Computed values

* orthorhombic Ag2 Cd1 Ge1 Se2 Te2 [Fmm2, no. 42], Te vacancy (V_Te), in the growth that favours it most: r²SCAN+rVV10 with HSE06 band edges (remark: further charges may be stable) formation energy with Fermi level at valence band top (charge 0) 1.45 eV
* monoclinic Bi3 In5 S12 [C2/m, no. 12], In-on-Bi antisite defect (In_Bi), site 4i at 0.45 0 0.29: r²SCAN with HSE06 band edges (remark: further charges may be stable) transition level above valence band (0/-2) 1.71 eV, transition level below conduction band (0/-2) 0.38 eV
* tetragonal Cd4 Mg1 Te5 [I-4m2, no. 119], interstitial H (H_i), in the growth that favours it most: r²SCAN+rVV10 with HSE06 band edges formation energy with Fermi level in mid gap 1.90 eV
* 4H-SiC [P63mc], Ga on C's site, site 2b at 1/3 2/3 0.44: HSE06 zero phonon line (hole capture at charge -1) 1.67 eV, relaxation energy (hole capture at charge -1) 0.36 eV, mean phonon energy (hole capture at charge -1) 83 meV, lower bound on the Huang Rhys factor (hole capture at charge -1) 4.3, classical barrier to nonradiative capture (hole capture at charge -1) 1.21 eV, emission peak if radiative (hole capture at charge -1) 1.31 eV
* hexagonal magnesium boronitride, C incorporated on the N sublattice (C_N), site 4e at 0 0 0.08, in the growth that favours it most: r²SCAN with HSE06 band edges (remark: further charges may be stable) formation energy with Fermi level in mid gap 1.32 eV
* diamond cubic elemental silicon, Fe–B defect pair (Fe_i–B_Si): HSE06 net spin moment (charge +1) 4 μB, net spin moment (charge 0) 3 μB
* HfAs2 [Pnma], (100) surface, ending in As over As and Hf: r2SCAN tensile surface stress averaged over directions 2.3 N/m
* SrAgSF [P4/nmm], Cl on S's site: r²SCAN with HSE06 band edges (remark: further charges may be stable; The perfect crystal gains by a distortion that a defect or a carrier set off in another calculation, so it is probably unstable at 0 K, and these numbers are for the undistorted form) transition level above valence band (+1/-1) 2.05 eV, transition level below conduction band (+1/-1) 0.27 eV
* MnxZr1−xPt3 (x = 0.5) [Pm-3m, no. 221], configurationally random alloy: r2SCAN mean nearest neighbour distances (Mn–Pt) 2.80 Å, mean nearest neighbour distances (Zr–Pt) 2.82 Å
* skutterudite Ge3Ir2S3: r2SCAN nearest neighbours (Ge–S) 2.37 Å, nearest neighbours (Ge–Ir) 2.38 Å, nearest neighbours (Ir–S) 2.40 Å
* tetragonal Al1 Cu2 In1 Se4 [I-4, no. 82]: r2SCAN formation energy -0.65 eV/atom
* wurtzite-derived cadmium germanium nitride(100) surface, N-terminated, with CdGe beneath: r2SCAN surface energy 1.49 J/m2
* Ti4GeSi7 [I212121], (101) surface, ending in Ti over Si, Si, Ti, Si, Si, Ti, Si, Si, Ti, Si, Si, Ti, Si, Si, Ti and Si and, on the other side, ending in Ge over Si: r2SCAN mean surface energy 1.93 J/m², mean tensile surface stress averaged over directions 0.8 N/m
* trigonal Cl6 In1 Na3(0001) surface [P-31c, no. 163], Na-terminated, with 3 Cl beneath: r²SCAN+rVV10 filled surface states above valence top 0.57 eV, tensile surface stress averaged over directions -0.1 N/m
* CaYAuTe3 [P21/m], (001) surface, ending in 2 Te over Y, from the bulk band edges: r²SCAN+rVV10 electron affinity 4.37 eV
* monoclinic Al1 Cu1 Se1 Te1 [Cc, no. 9], Fe incorporated on the Cu sublattice (Fe_Cu): HSE06 transition level above valence band (+1/0) 1.04 eV, transition level below conduction band (+1/0) 1.12 eV
* triclinic lithium ditungstate [P-1, no. 2], interstitial H (H_i): DD-RSH-CAM transition level above valence band (+1/0) 4.38 eV, transition level below conduction band (+1/0) 2.50 eV, transition level above valence band (0/-1) 6.25 eV, transition level below conduction band (0/-1) 0.63 eV
* quartz (silicon dioxide) [P3_221, no. 154], K–C defect pair (K_i–C_O): HSE06 (remark: shallow levels aren't counted) lowest stable charge -1 e
* trigonal C1 Hf2 N4 [P-3m1, no. 164], interstitial Cu (Cu_i): r²SCAN with HSE06 band edges zero phonon line (hole capture at charge -1) 2.18 eV, relaxation energy (hole capture at charge -1) 0.87 eV, emission peak if radiative (hole capture at charge -1) 1.31 eV, emission width at 300 K (hole capture at charge -1) 0.64 eV
* monoclinic F8 Sc2 Sr1 [C2/m, no. 12], Sc vacancy (V_Sc): r²SCAN with HSE06 band edges (remark: further charges may be stable) unpaired electrons (charge +2) 3, unpaired electrons (charge +1) 2, unpaired electrons (charge -2) 1, unpaired electrons (charge -3) 0.00
* ScNb0.1Ta0.9O4 [P2/c], random alloy: r2SCAN mean nearest neighbour distances (Nb–O) 2.01 Å, mean nearest neighbour distances (Ta–O) 2.00 Å
* rhombohedral Nb6 O21 Sr7(01-12) surface [R-3, no. 148], terminated by half a plane of O, with SrO beneath: r2SCAN work function 2.30 eV
* La5Sn3 [I4/mcm], (211) surface, ending in La over La: r2SCAN moment within spheres of topmost atoms (La) 0.33 μB
* orthorhombic lead uranate [Pbcm, no. 57], Bi incorporated on the Pb sublattice (Bi_Pb): r²SCAN with HSE06 band edges (remark: further charges may be stable) zero phonon line (hole capture at charge 0) 1.81 eV, relaxation energy (hole capture at charge 0) 0.68 eV, mean phonon energy (hole capture at charge 0) 78 meV, lower bound on the Huang Rhys factor (hole capture at charge 0) 8.7, classical barrier to nonradiative capture (hole capture at charge 0) 0.47 eV, emission peak if radiative (hole capture at charge 0) 1.13 eV